DFT results

Calculations on the Va_Zn[0] defect in Sc4Rh2CuZn (R-3m) (32-atom supercell, referenced to the pure elements) with SevenNet-l3i5 (machine-learned potential) yield a formation energy of 0.69 eV.